With a collision-limit estimate on ωB97M-V//PBE0-D3(BJ), we obtain for the gas-phase reaction SiF3(NEt2) → SiF3 + NEt2 (remark: not checked against measurements) an upper-bound log10 k(p→∞) at 200 °C, with k in s⁻¹ of -29.5, an upper-bound log10 k(p→∞) at 300 °C, with k in s⁻¹ of -21.0 and an upper-bound log10 k(p→∞) at 400 °C, with k in s⁻¹ of -15.0.

With a collision-limit estimate on ωB97M-V//PBE0-D3(BJ), we obtain for the gas-phase reaction [Sc(NHMe)3]2 → 2 Sc(NHMe)3 (remark: not checked against measurements) an upper-bound log10 k(p→∞) at 200 °C, with k in s⁻¹ of -7.6, an upper-bound log10 k(p→∞) at 300 °C, with k in s⁻¹ of -2.8 and an upper-bound log10 k(p→∞) at 400 °C, with k in s⁻¹ of 0.6.

Calculations on the gas-phase reaction P(NH2)3 → P(NH2)2 + NH2 with a collision-limit estimate on CCSD(T)//PBE0-D3(BJ) (remark: not checked against measurements) yield an upper-bound log10 k(p→∞) at 200 °C, with k in s⁻¹ of -18.8, an upper-bound log10 k(p→∞) at 300 °C, with k in s⁻¹ of -12.3 and an upper-bound log10 k(p→∞) at 400 °C, with k in s⁻¹ of -7.7.

With a collision-limit estimate on r²SCAN-D4//PBE0-D3(BJ), we obtain for the gas-phase reaction InF → In + F (remark: not checked against measurements; spin-orbit coupling is treated only roughly) an upper-bound log10 k(p→∞) at 200 °C, with k in s⁻¹ of -42.8, an upper-bound log10 k(p→∞) at 300 °C, with k in s⁻¹ of -32.7 and an upper-bound log10 k(p→∞) at 400 °C, with k in s⁻¹ of -25.6.

With a collision-limit estimate on ωB97M(2)//PBE0-D3(BJ), we obtain for the gas-phase reaction AlHMe2 → AlHMe + Me (remark: not checked against measurements) an upper-bound log10 k(p→∞) at 200 °C, with k in s⁻¹ of -20.8, an upper-bound log10 k(p→∞) at 300 °C, with k in s⁻¹ of -14.0 and an upper-bound log10 k(p→∞) at 400 °C, with k in s⁻¹ of -9.2.

Calculations on the gas-phase reaction Mo(vtms)(CO)5 → Mo(CO)5 + SiMe3(vinyl) (vtms: vinyltrimethylsilane) with a collision-limit estimate on ωB97M(2)//PBE0-D3(BJ) (remark: not checked against measurements) yield an upper-bound log10 k(p→∞) at 200 °C, with k in s⁻¹ of 4.6, an upper-bound log10 k(p→∞) at 300 °C, with k in s⁻¹ of 7.3 and an upper-bound log10 k(p→∞) at 400 °C, with k in s⁻¹ of 9.1.

Calculations on the gas-phase reaction Cu(acac)(C2Me2) → Cu(acac) + butyne (C2Me2: 2-butyne, acac: acetylacetonato, butyne: 2-butyne) with a collision-limit estimate on ωB97M(2)//PBE0-D3(BJ) (remark: not checked against measurements) yield an upper-bound log10 k(p→∞) at 200 °C, with k in s⁻¹ of -0.4, an upper-bound log10 k(p→∞) at 300 °C, with k in s⁻¹ of 3.0 and an upper-bound log10 k(p→∞) at 400 °C, with k in s⁻¹ of 5.3.

Calculations on the gas-phase reaction SbMe2(OMe) → SbMe2 + OMe with a collision-limit estimate on r²SCAN-D4//PBE0-D3(BJ) (remark: not checked against measurements) yield an upper-bound log10 k(p→∞) at 200 °C, with k in s⁻¹ of -11.6, an upper-bound log10 k(p→∞) at 300 °C, with k in s⁻¹ of -6.4 and an upper-bound log10 k(p→∞) at 400 °C, with k in s⁻¹ of -2.8.

With a collision-limit estimate on ωB97M(2)//PBE0-D3(BJ), we obtain for the gas-phase reaction TaF4I → TaF4 + I (remark: not checked against measurements) an upper-bound log10 k(p→∞) at 200 °C, with k in s⁻¹ of -12.8, an upper-bound log10 k(p→∞) at 300 °C, with k in s⁻¹ of -7.6 and an upper-bound log10 k(p→∞) at 400 °C, with k in s⁻¹ of -4.0.

With a collision-limit estimate on PBE0-D3(BJ), we obtain for the gas-phase reaction Ge(OtBu)4 → Ge(OtBu)3 + OtBu (remark: not checked against measurements) an upper-bound log10 k(p→∞) at 200 °C, with k in s⁻¹ of -19.4, an upper-bound log10 k(p→∞) at 300 °C, with k in s⁻¹ of -12.3 and an upper-bound log10 k(p→∞) at 400 °C, with k in s⁻¹ of -7.3.

Calculations on the gas-phase reaction PdCl2(PMe3)2 → PdCl2(PMe3) + PMe3 with a collision-limit estimate on CCSD(T)//PBE0-D3(BJ) (remark: not checked against measurements) yield an upper-bound log10 k(p→∞) at 200 °C, with k in s⁻¹ of -0.1, an upper-bound log10 k(p→∞) at 300 °C, with k in s⁻¹ of 3.3 and an upper-bound log10 k(p→∞) at 400 °C, with k in s⁻¹ of 5.6.

Calculations on the gas-phase reaction WO2(OMe)2 → WO2(OMe) + OMe with a collision-limit estimate on r²SCAN-D4//PBE0-D3(BJ) (remark: not checked against measurements) yield an upper-bound log10 k(p→∞) at 200 °C, with k in s⁻¹ of -28.5, an upper-bound log10 k(p→∞) at 300 °C, with k in s⁻¹ of -20.1 and an upper-bound log10 k(p→∞) at 400 °C, with k in s⁻¹ of -14.3.

Calculations on the gas-phase reaction ZnMe(OAc) → ZnMe + OAc with a collision-limit estimate on ωB97M(2)//PBE0-D3(BJ) (remark: not checked against measurements) yield an upper-bound log10 k(p→∞) at 200 °C, with k in s⁻¹ of -31.5, an upper-bound log10 k(p→∞) at 300 °C, with k in s⁻¹ of -22.8 and an upper-bound log10 k(p→∞) at 400 °C, with k in s⁻¹ of -16.7.

Calculations on the gas-phase reaction MgCp(NH2) → MgCp + NH2 with a collision-limit estimate on r²SCAN-D4//PBE0-D3(BJ) (remark: not checked against measurements) yield an upper-bound log10 k(p→∞) at 200 °C, with k in s⁻¹ of -19.8, an upper-bound log10 k(p→∞) at 300 °C, with k in s⁻¹ of -13.5 and an upper-bound log10 k(p→∞) at 400 °C, with k in s⁻¹ of -9.1.

With a collision-limit estimate on PBE0-D3(BJ), we obtain for the gas-phase reaction Zr(NH2)(NMe2)3 → Zr(NH2)(NMe2)2 + NMe2 (remark: not checked against measurements) an upper-bound log10 k(p→∞) at 200 °C, with k in s⁻¹ of -19.1, an upper-bound log10 k(p→∞) at 300 °C, with k in s⁻¹ of -12.4 and an upper-bound log10 k(p→∞) at 400 °C, with k in s⁻¹ of -7.8.

Calculations on the gas-phase reaction [Ga(OH)3]2 → 2 Ga(OH)3 with a collision-limit estimate on ωB97M-V//PBE0-D3(BJ) (remark: not checked against measurements) yield an upper-bound log10 k(p→∞) at 200 °C, with k in s⁻¹ of -1.9, an upper-bound log10 k(p→∞) at 300 °C, with k in s⁻¹ of 1.5 and an upper-bound log10 k(p→∞) at 400 °C, with k in s⁻¹ of 3.9.